Computed values

[DFT-PBE] NaNO2 in Imm2, Se substituting for N, 1 in 8: total magnetic moment per cell = 1 μ_B, highest spin moment of any atom = 0.470 μ_B
[WC] ordered Mg0.5Cd0.5Te in R3m, rhombohedral, vanadium-on-cadmium substitution, +0.75% (0001) biaxial strain ({111} of the parent cubic lattice), 14.3% V-doped: total magnetic moment per cell = 3 μ_B, highest spin moment of any atom = 2.401 μ_B
[DFT-HSE06] In2GaAl3N6 in P3m1, neutral In vacancy (site 2 of 2), 36-atom cell: total magnetic moment per cell = 3 μ_B, highest spin moment of any atom = 0.536 μ_B
[DFT-r2SCAN] InSc5N6 in P-3m1, trigonal, neutral vacancy on the scandium sublattice (site 1 of 3), 36-atom simulation cell (remark: doubtful: the moment doesn't fit the electron count, so bands are partly filled on this k-mesh): total magnetic moment per cell = 1.63 μ_B, highest spin moment of any atom = 0.177 μ_B
[revTPSS] ordered Zr0.5Ti0.5O2 in I-4m2, tetragonal, neutral vacancy on the zirconium sublattice, -1% biaxial strain in the (001) plane, 30-atom supercell: total magnetic moment per cell = 4 μ_B, highest spin moment of any atom = 0.904 μ_B
[DFT-r2SCAN] Sr2HfSnO6 in C2/m, F substituting for O (3-fold site), 4.17% F (remark: doubtful): total magnetic moment per cell = 0.111 μ_B, highest spin moment of any atom = 0.015 μ_B
[DFT-PBEsol] c-silicon, neutral single vacancy, 54-atom simulation cell (remark: doubtful): total magnetic moment per cell = 0.248 μ_B, highest spin moment of any atom = 0.015 μ_B
[DFT-PBEsol] strontium orthotitanate (Sr2TiO4) in Immm, orthorhombic, neutral vacancy on the strontium sublattice, -0.75% biaxial strain in the (100) plane, 35-atom supercell: total magnetic moment per cell = 2 μ_B, highest spin moment of any atom = 0.190 μ_B
[rVV10] montroydite (HgO) in Pnma, N substituting for O, 1 in 16: total magnetic moment per cell = 1 μ_B, highest spin moment of any atom = 0.586 μ_B
[DFT-PBEsol] AlIn2Cu3O6 in C2/m, monoclinic, neutral vacancy on the copper sublattice (4-fold site), 36-atom simulation cell (remark: doubtful): total magnetic moment per cell = 1 μ_B
[DFT-PBE] CdZn5O6 in P3m1, neutral Zn vacancy (site 3 of 5), 36-atom cell (remark: doubtful: the moment doesn't fit the electron count, so bands are partly filled on this k-mesh): total magnetic moment per cell = 1.75 μ_B, highest spin moment of any atom = 0.330 μ_B
[r2SCAN+D3(BJ)] β-silicon nitride, neutral vacancy on the silicon sublattice, 28-atom simulation cell: total magnetic moment per cell = 4 μ_B, highest spin moment of any atom = 0.724 μ_B
[r2SCAN+rVV10] sodium sulphate-V, fluorine-on-oxygen substitution, substitution level 1/16: total magnetic moment per cell = 1 μ_B, highest spin moment of any atom = 0.137 μ_B
[DFT-r2SCAN] Mg3Zn2O5 in R-3m, neutral Mg vacancy (site 2 of 2), 40-atom cell: total magnetic moment per cell = 2 μ_B, highest spin moment of any atom = 0.286 μ_B
[optB86b-vdW] ordered Ga0.625Al0.375Se in P3m1, trigonal, cadmium-on-aluminum substitution (site 2 of 3), x_Cd = 16.7% (remark: doubtful): total magnetic moment per cell = 0.164 μ_B, highest spin moment of any atom = 0.034 μ_B
[DFT (LDA)] SnZrBa2O6 in Fm-3m, cubic, neutral vacancy on the zirconium sublattice, 40-atom simulation cell (remark: doubtful: the moment doesn't fit the electron count, so bands are partly filled on this k-mesh): total magnetic moment per cell = 3.333 μ_B, highest spin moment of any atom = 0.347 μ_B